First-principles data

r2SCAN + T-matrix and Boltzmann transport gives In on C's site in 3C-SiC (F-43m) (charge +1, 2 unpaired electrons, no free-carrier scattering, 1e20 defects/cm³) (remark: this method missed its lab check on dopants that give free carriers; the defect's scattering is probably a little low; leaves out scattering by the defect's spin or reorientation; may not be converged in the phonon mesh; rough, as its electronic state depends on the k-points) a lattice thermal conductivity κ_L at 300 K for a boundary mean free path of 20 nm of 25.7 W/mK, a lattice thermal conductivity κ_L at 300 K for a boundary mean free path of 100 nm of 48.2 W/mK and a lattice thermal conductivity κ_L at 300 K for a boundary mean free path of 1000 nm of 68.2 W/mK.